Calculated properties

r2SCAN with HSE06 band edges predicts that the P_i defect in B4 ZnO (dopant-favourable growth limit, μ_P − μ_P(elemental) = -0.73 eV) (remark: a lower state may be missing; not checked against measurements) has an E_f(q = +2, EF = E_VBM) of 0.13 eV, an E_f(q = +1, EF = E_VBM) of 2.09 eV, an E_f(q = 0, EF = E_VBM) of 4.38 eV and an E_f(q = -1, EF = E_VBM) of 7.24 eV.
harmonic transition-state theory on r2SCAN+rVV10//rev-vdW-DF2 predicts that the elementary step COH* → CO* + H* on the Si-terminated (011) surface of MnP-type RhSi (axes b < a < c) (remark: the same calculation in rev-vdW-DF2 missed its lab check on barriers) has a base-10 logarithm of the forward reaction rate constant in s⁻¹ at 200 °C of 10.3, a base-10 logarithm of the forward reaction rate constant in s⁻¹ at 300 °C of 10.8, a base-10 logarithm of the forward reaction rate constant in s⁻¹ at 400 °C of 11.1 and a log10 of the backward rate constant in site⁻¹ s⁻¹ at 300 °C and unit coverages of -2.9.
LDA gives Zn-doped wurtzite Al0.75Sc0.25N with 18.8% cation substitution and compensating N vacancies on 6.25% of N sites (zero stress, one Al27Sc12Zn9N45 SQS supercell, coherent switching path through the planar layered-hexagonal structure) a ½ΔP on switching, c-axis component of 98.8 μC cm⁻².
r2SCAN-D4//ωB97X-D3(BJ) predicts that the gas-phase ion-pair formation e⁻ + BH2(OtBu) → BH(OtBu)⁺ + H⁻ + e⁻ (remark: not checked against measurements) has a 0 K thermochemical limit for the reaction of 9.40 eV.
PBEsol gives zinc blende Ga0.75Sc0.25N with Lu on 16.7% of the cation sites (stress-free, one quasi-random Ga28Sc12Lu8N48 cell) (remark: not checked against measurements) a lattice parameter a of 4.682 angstrom.
DD-PBE0 gives interstitial Cl in a-InGaZnO4 at a reduced density of 5.53 g/cm³ (site that at charge -1 holds Cl as chloride bridging one Ga cation at 2.45 Å and two In cations at 2.65 and 2.98 Å, Fermi energy at the conduction band bottom, half of one Cl2 molecule as reference) (remark: a learned potential made the glass; not checked against measurements; one site in one model) a formation energy at charge -1 of -1.81 eV.
r2SCAN + T-matrix and Boltzmann transport gives the As_Al defect in wurtzite AlN (neutral charge state, defect density 1×10²⁰ cm⁻³) (remark: this method missed its lab check) an average inverse relaxation time for phonon-defect scattering at 2 THz of 3.4 ns⁻¹, an average inverse relaxation time for phonon-defect scattering at 3 THz of 90 ns⁻¹, an average inverse relaxation time for phonon-defect scattering at 4 THz of 290 ns⁻¹, an average inverse relaxation time for phonon-defect scattering at 6 THz of 120 ns⁻¹, an average inverse relaxation time for phonon-defect scattering at 8 THz of 110 ns⁻¹ and an average inverse relaxation time for phonon-defect scattering at 12 THz of 120 ns⁻¹.
HSE06 gives the C_i defect in alpha-Al2O3 (total spin moment of 1 μB in the +1 charge state and 0 μB in the 0 charge state, with a metastable structure in the 0 charge state) (remark: one charge is never the lowest (negative U)) a charge-state transition level (+/0) referenced to the VBM of 4.31 eV and a charge-state transition level (+/0) under the CBM of 3.81 eV.
PBEsol ΔSCF on r2SCAN geometries predicts that the P_O defect in monoclinic Ga2O3 (charge +1, on the O site with 3 Ga at 1.84 to 1.94 Å, atom: Ga with 5 O at 1.87 to 2.38 Å and 1 P at 2.24 Å, 2.2 Å from the defect) (remark: such values missed their lab check, which had only other elements) has a Ga 2p BE shift referenced to the same crystallographic site in the pristine host of 0.26 eV and a ΔEB(Ga 2p) relative to the perfect-crystal Ga site average of 0.20 eV.
PBE0-D3(BJ)//ωB97X-D3(BJ) gives the gas-phase reaction e + AsO2 → AsO + O⁺ + 2e (remark: not checked against measurements) a 0 K thermochemical limit for the reaction of 17.44 eV.
detailed balance with unit sticking on r2SCAN+rVV10//rev-vdW-DF2 predicts that CH3OH(ads) on Ru(10-15) (remark: the same calculation in rev-vdW-DF2 missed its lab check on binding energies) has a log₁₀ of the desorption rate coefficient in s⁻¹ at 200 °C of 4.0, a log₁₀ of the desorption rate coefficient in s⁻¹ at 300 °C of 6.1 and a log₁₀ of the desorption rate coefficient in s⁻¹ at 400 °C of 7.5.
transition-state theory on r2SCAN+rVV10 predicts that the reaction OH* + nPrCOOH → C4H7O2* + H2O (nPrCOOH = butanoic acid) on a-HfO2 (6.7 OH/nm²) (1.19 nm² supercell, gas pressure 10 Pa) (remark: this method missed its lab check on sticking probabilities; an upper limit; no saddle was found; one patch of a glass that a learned potential made; with estimated vibrations) has a log10 of the reaction probability per impingement at T = 250 °C of 0.0.
transition-state theory on rev-vdW-DF2//r2SCAN+rVV10 predicts that the reaction [C2H3O2]* + MoO2Cl2 → Cl* + [C2H3O2]MoO2Cl* at a full inhibitor layer of acetic acid (bound by AcOH + OH* → C2H3O2* + H2O; 3.9 per nm²) on amorphous Ta2O5 with 4.7 OH per nm² (1.27 nm² cell, gas at 10 Pa) (remark: not checked against measurements; a lower path may exist; from a constrained structure, not a true saddle; in the adsorbed product the ligand only bridges to the surface; one patch of a glass that a learned potential made; the reference layer relaxed to a lower form; the slab has a lower form; the top may be a constrained point on the way into the layer; with estimated vibrations) has a log10 of the rate constant of the reverse reaction in s⁻¹ at 400 °C of 12.8.
PBEsol on r2SCAN geometries gives Al impurity in tetragonal MoSi2 (I4/mmm, no. 139) (rich limits from the elemental reference phases or the onset of spontaneous vacancy formation, neglecting secondary compound phases) (remark: the same calculation in r2SCAN missed its lab check; may not be converged with the cell's size; this route is in doubt) an equilibrium Ea for Si-vacancy-assisted diffusion from the ground-state site, Mo-rich of 2.41 eV and a Si-rich equilibrium activation enthalpy of diffusion via V_Si, with its most stable site as the zero of energy of 3.32 eV.
PBEsol predicts that the nonpolar orthorhombic Pbcn polymorph of HfO2 at an Cd cation fraction of 6.25% and a compensating O-vacancy site fraction of 3.12% (relaxed lattice parameters and positions (zero stress), one Hf30Cd2O62 SQS, no configurational averaging) (remark: not checked against measurements) has a shortest cell edge in the pseudocubic setting of 4.916 angstrom, a second-longest pseudocubic lattice parameter of 5.222 angstrom and a pseudocubic long-axis length of 5.729 angstrom.
CCSD(T)//ωB97X-D3(BJ) gives the gas-phase ligand exchange TiBr4 + SiH2Cl2 → TiBr3Cl + SiH2BrCl (remark: not checked against measurements) an enthalpy change from reactants to products at 298 K of 8.3 kJ mol⁻¹.
RPBE on r2SCAN+rVV10 geometries gives one Cu atom on free-standing monolayer 1H-MoS2 with one Mo vacancy (remark: the same calculation in r2SCAN+rVV10 missed its lab check; the saddle is unconfirmed) a relative energy of the permeation transition state (reference: isolated atom) of -4.04 eV and an energy of the penetration transition state referenced to the adatom on the pristine sheet of -3.26 eV.
RPBE//rev-vdW-DF2 predicts that the reaction Ir(C2H4)2(Cp)* → Ir(C2H4)(Cp)* + C2H4* on Al/Ir-terminated IrAl(110) (remark: this method puts whole depositions too far uphill) has a ΔE of reaction with adsorbates at infinite separation of -1.29 eV.
DD-RSH-CAM gives Co on Ge's site in GeSi3 (P-4m2) (an ordered alloy) (remark: this method missed its lab check) a most positive stable charge state of 0.00 e and a q_min (lowest stable charge state) of -1 e.
rev-vdW-DF2 predicts that the reaction HI* → H* + I* on Al/Rh-terminated RhAl(110) (remark: not checked against measurements) has a ΔE of reaction with adsorbates at infinite separation of -1.85 eV.
r2SCAN gives an O atom (bonded to 4 Zn; 3.94 Å from the defect) at an O vacancy (charge 0; the missing O was bonded to 1 In and 3 Zn; nearest metals In at 1.5 Å, Zn at 1.7 Å, Zn at 2.4 Å, Zn at 2.4 Å and In at 3.4 Å) in amorphous indium zinc oxide with an atomic In:Zn ratio of 1:1 (remark: such values missed their lab check; a learned potential made the glass) an oxygen-17 quadrupolar coupling C_Q of 2.15 MHz and an asymmetry parameter η of the electric field gradient tensor of 0.34.
scalar-relativistic r2SCAN gives an isolated system of one neutral phosphorus atom and one neutral gold atom (for the lowest-energy unrestricted determinant found) a ⟨S²⟩(R = 2 Å) of 2.01.
r2SCAN predicts that an O atom (bonded to 1 In and 3 Zn; 2.85 Å from the defect) at an O vacancy holding one H (charge -1; as H on metal; the missing O was bonded to 2 Ga and 1 Zn; nearest metals Ga at 1.6 Å, Zn at 2.0 Å, In at 3.0 Å, Zn at 3.2 Å and Zn at 3.4 Å) in non-crystalline In–Ga–Zn oxide with [In]:[Ga]:[Zn] = 1:1:2 (remark: such values missed their lab check; a learned potential made the glass; it may ionize in a larger cell; metals trap two of the electrons, and in HSE06 such forms are almost never as stable as charge +1; includes a lasting rearrangement of the glass) has an oxygen-17 quadrupolar coupling C_Q of -2.29 MHz and an asymmetry parameter η of the electric field gradient tensor of 0.88.
ωB97X-D3(BJ) gives gaseous CrOF4⁺ (doublet, rearranged, cation of: tetrafluorooxochromium) a Cr–O separation of 1.934 angstrom and a shortest chromium–fluorine distance of 1.662 angstrom.
B3LYP-D4/C-PCM predicts that the second intermediate in the aqueous oxidation of the In-As bond of In(OH)2(H2O)-AsH2 (a cluster model of InAs) by H2O2 with H3O⁺ (3 further explicit waters, etchant at 1 mol/L, its parts already together, multistep oxidation; at this point: with the bond whole and no new group other than water on the metal after the oxidant has split) has an In–As distance to the leaving group of 2.664 angstrom.
PW6B95-D3(BJ)//ωB97X-D3(BJ) gives the gas-phase addition of H2 to WOCl4 to form WH(OH)Cl4 (remark: not checked against measurements) a H(TS) − H(separated reactants) at 298 K on the singlet (S = 0) surface of 196.3 kJ mol⁻¹.
transition-state theory on r2SCAN+rVV10 gives the reaction BuSH → SBu* + H* (by S-H scission; BuSH = butanethiol) on bare Cu(111) (0.88 nm² cell, gas at 10 Pa) (remark: this method missed its lab check on sticking probabilities; assumes that the H is carried off) a log10(net TOF / s⁻¹) at 150 °C, without competing reactions of 4.4, a log10(net TOF / s⁻¹) at 250 °C, without competing reactions of 4.4, a log10(net TOF / s⁻¹) at 350 °C, without competing reactions of 4.3 and a log10(net TOF / s⁻¹) at 450 °C, without competing reactions of 4.3.
rev-vdW-DF2 predicts that MoNF adsorbed on Mo/N-terminated β-Mo2N(001) has a net adsorbate charge (Bader partitioning of the electron density) of -0.70 e, an adsorption-induced work function change at a coverage of one adsorbate per 1.08 nm² of 0.72 eV and a top harmonic vibrational frequency of the adsorbed species of 736 cm-1.
rev-vdW-DF2 predicts that R-stacked 2L-WSe2 halfway along the sliding coordinate connecting the AbA BcB and AbA CaC states (under a normal load of 0.5 GPa, stacking sequence read from the bottom, uppercase = anion) (remark: not checked against measurements; sensitive to the choice of valence shells) has a stacking energy (enthalpy) relative to AbA BcB of 19.77 meV per unit cell and a d_int (distance between the layers' facing atomic planes) of 3.234 angstrom.
PBE0-D3(BJ)//ωB97X-D3(BJ) gives the gas-phase silylation Ru(EtCp)(dmpd) + SiH4 → Ru(EtCp)(SiH3) + Hdmpd (Hdmpd: 2,4-dimethyl-1,3-pentadiene, dmpd: 2,4-dimethylpentadienyl) (remark: not checked against measurements) an enthalpy change from reactants to products at 298 K of 210.0 kJ mol⁻¹.
LC-ωPBE-D3(BJ)/SMD//B3LYP-D4 gives Si-Si scission by H2O(l) (Si model cluster: SiH2(OH)-SiH(SiH3)2) (direct mechanism in pure water, no adduct, 3 extra explicit H2O) (remark: this method missed its lab check) a free energy of the pre-reaction complex with respect to the isolated reactants at 25 °C of 13.3 kJ mol⁻¹, a ΔG(TS1) vs. separated reactants (Si-O forms, Si-Si breaks, H transfer, 25 °C) of 96.9 kJ mol⁻¹, a relative free energy of the post-cleavage intermediate carrying a new group on its center (25 °C, sum of isolated reactants set to zero) of 76.8 kJ mol⁻¹, a ΔG of TS2 vs. separated reactants (H transfer, 25 °C) of 72.8 kJ mol⁻¹ and a G(product complex) − G(separated reactants) at 25 °C of -68.5 kJ mol⁻¹.
PBE0-D3(BJ)//ωB97X-D3(BJ) predicts that the dipolar dissociation (DD) channel e⁻ + ZnCl2(OH2) → Cl⁻ + [ZnCl(OH2)]⁺ + e⁻ (gas phase) (remark: not checked against measurements) has a 0 K thermochemical limit for the reaction of 7.75 eV.